At the DFT-PBEsol level, TaC [P63/mmc] (started as NiAs type) shows a formation energy of -0.30 eV per atom. Experimentally, TaC (Fm-3m) has a formation enthalpy of -146.4 kJ/mol (single crystal, 298 K).